compound	symmetry	case	method	remark	result	expt.
La2YNi	Pnma	(100) surface, 10.4 Å film	LDA	-	work function 3.09 eV	-
3R-WS2	R3m	sheet, 1 layer	HSE06+D3(BJ)	-	calculated smallest direct gap 2.327 eV	bulk WS2 (3R, R3m): smallest direct gap = 2.06 eV (77 K, A exciton transition energy, exciton binding not added)
Sr3Zr2RuO9	P4/mmm	Y substituting for Sr (site 1 of 2), 1 in 6	HSE06	doubtful	net spin moment of the cell 3 μB	-
CuPdHf	P4/mmm	-	PBEsol	-	lattice constant a 3.346 Å; lattice constant c 8.360 Å; density 12.37 g/cm³; mean distance to the nearest neighbour 2.727 Å; mean distance from Pd to its 10 nearest neighbours 2.768 Å	-
InNb	I4/mmm	Tl incorporated on the In sublattice, 1-in-12 replacement	r2SCAN+SOC	doubtful: the cells may differ in a second way, such as a distortion that only some of them made, so their differences needn't come from the stated change	density of states within about 0.4 eV of the Fermi level 0.578 states/eV per atom	-
V2MnMo	P4/mmm	-	PBEsol	-	volume 12.8 Å³/atom	-
GaIn3NAs3	P1	Si incorporated on the Ga sublattice, 1-in-4 replacement	r²SCAN	-	lattice constant a 4.062 Å; lattice constant b 6.957 Å; lattice constant c 7.039 Å; mean distance from the doped site to its nearest neighbour 1.757 Å; change in volume per atom 0.184 %	-
MoPd12Sn3	P4/mmm	Ga substituting for Sn (site 1 of 2), 1 in 6	r²SCAN	-	substitution energy -0.07 eV	-
PtPdRb2O4	Pm	neutral O vacancy (site 1 of 2), calculated in a cell of 32 atoms	r²SCAN	-	mean outward shift of the defect site's first shell of neighbours -0.075 Å; largest shift of a host atom 0.143 Å	-
ZrBrCl	-	neutral Zr vacancy in a sheet, 36-site supercell, all Δμ = 0 relative to the elemental phases	PBEsol	-	formation energy 1.67 eV	-
BaCaSn	Pnma	(001) surface, 4.8 Å film	r²SCAN	-	ionization energy 2.20 eV	-
InZnAsSe	R3m	(11-20) surface, 8.3 Å thick	r²SCAN	-	ionization energy 5.54 eV	-
ScLa2Te2S2	I4/mmm	-	PBEsol	-	density of states within about 0.4 eV of the Fermi level 0.652 states/eV per atom	-
Ag4SrGe2	P2/m	-	r²SCAN	-	density of states within about 0.4 eV of the Fermi level 0.314 states/eV per atom	-
Fe2SrP2	I4/mmm	(101) surface, 3.6 Å thick	PBEsol	-	work function 4.48 eV	-
Sc6BSe5	C2/m	S incorporated on the Se sublattice (site 3 of 3), 1-in-15 replacement	r²SCAN	-	lattice constant a 6.611 Å; lattice constant b 11.42 Å; lattice constant c 6.572 Å; mean distance from the doped site to its 6 nearest neighbours 2.738 Å; change in volume per atom -0.684 %	-
ZnSiO3	Ibam	Cu substituting for Si, 1 in 8	HSE06	-	calculated widest gap near the Fermi level 2.718 eV; calculated gap between filled and empty levels 1.173 eV; net spin moment of the cell 1 μB; largest spin moment on one atom 0.360 μB	-
CdHgSe2	I-42d	Br substituting for Se, 1 in 16	GAM	-	substitution energy -0.52 eV	-
SnWV	I4/mmm	-	PBEsol	-	elastic constant C33 227.8 GPa; elastic constant C44 66.27 GPa; Poisson's ratio (Hill average) 0.319; longitudinal speed of sound in a polycrystal 4.656 km/s; transverse speed of sound in a polycrystal 2.402 km/s; elastic Debye temperature 307.9 K	-
Cu2Nb3	I4/mmm	(110) surface, 9.2 Å thick	PBEsol	-	surface energy 2.15 J/m2	-
Zr5S2	C2/c	(001) surface, 15.9 Å thick	r2SCAN+SOC	-	density of states within about 0.2 eV of the Fermi level 0.738 states/eV per atom	-
Rh3Ti5	Im-3m	Cu incorporated on the Rh sublattice, 1-in-12 replacement	r²SCAN	-	density of states within about 0.4 eV of the Fermi level 1.049 states/eV per atom	-
Al2InNP2	I-4m2	(100) surface, 9.4 Å thick	PBEsol	-	surface energy 0.76 J/m2	-
Nb4AlC2As	P-6m2	-	HSE12s	-	density of states within about 0.2 eV of the Fermi level 0.318 states/eV per atom	-